[Au(NH₂OH)(H₂O)]⁺(aq), linear, singlet, ligand bound by 1 amine N, protonated at O on N; ligand, in any protonation state: hydroxylamine
functional: B3LYP-D4/C-PCM with 12 explicit outer waters
mean Au–N_amine distance: 2.037 angstrom
mean Au–O(water) bond distance: 2.071 angstrom
nHB donated to outer-shell waters: 5
nHB accepted from outer-shell waters: 1